compound & system & method & remark & result \\
\hline
gaseous SnCl2(NH2)2 & name: diamidodichlorotin & ωB97M-V//ωB97X-D3(BJ) & - & cation relaxation energy (E_relaxed − E_neutral geometry) -1.02 eV; E(anion//anion) − E(anion//neutral) -1.50 eV \\
gaseous RuBr2(CO)2 & name: dibromodicarbonylruthenium & ωB97M-V//ωB97X-D3(BJ) & a ground state's spin is unsure & cation relaxation energy (E_relaxed − E_neutral geometry) -0.22 eV \\
gaseous MoO2Cl2(OMe2) & name: dichloro(dimethyl ether)dioxomolybdenum & ωB97M-V//ωB97X-D3(BJ) & - & ΔE for relaxation of the cation from the neutral geometry to a weakly bound fragment complex -1.05 eV; energy of the optimised anion (weakly bound fragments) relative to the anion at the neutral geometry -0.99 eV \\
gaseous GeFBr & name: bromofluorogermylene & ωB97M-V//ωB97X-D3(BJ) & - & cation relaxation energy (E_relaxed − E_neutral geometry) -0.19 eV; E(anion//anion) − E(anion//neutral) -0.23 eV \\
gaseous Ru(CO)3(PMe3) & name: tricarbonyl(trimethylphosphine)ruthenium & ωB97M-V//ωB97X-D3(BJ) & - & cation relaxation energy (E_relaxed − E_neutral geometry) -1.04 eV; E(anion//anion) − E(anion//neutral) -0.42 eV \\
gaseous In(O)H & name: hydridooxoindium & ωB97M-V//ωB97X-D3(BJ) & - & cation relaxation energy (E_relaxed − E_neutral geometry) -0.23 eV \\
gaseous Ge(OH)(dmamp) & name: (1-dimethylamino-2-methyl-2-propoxo)(hydroxo)germanium & ωB97M-V//ωB97X-D3(BJ) & - & cation relaxation energy (E_relaxed − E_neutral geometry) -0.70 eV \\
gaseous SnF4(AsH3) & name: (arsine)tetrafluorotin & ωB97M-V//ωB97X-D3(BJ) & - & ΔE for relaxation of the cation from the neutral geometry to a weakly bound fragment complex -1.95 eV; energy of the optimised anion (weakly bound fragments) relative to the anion at the neutral geometry -1.38 eV \\